Q: What does HSE06 ΔSCF on r2SCAN geometries give for a Ga atom (neighbours O at 1.89, 1.92 and 2.02 Å; H at 1.53 Å; nearest metal In at 3.04 Å; 1.53 Å from the defect) at interstitial H (charge -1; as H on metal; nearest metals Ga at 1.5 Å, Ga at 2.8 Å, Zn at 3.0 Å, Ga at 3.1 Å and Zn at 3.7 Å) in InGaZnO$_4$ (amorphous, low density, 5.24 g/cm³) (remark: not checked against measurements; a learned potential made the glass; usually not the lowest form at this charge; without the cell's charged background, about 0.2 eV higher per unit of positive charge)?
A: The core-level Ga 2p binding-energy shift (relative to its element's mean in the defect-free film) is 0.14 eV.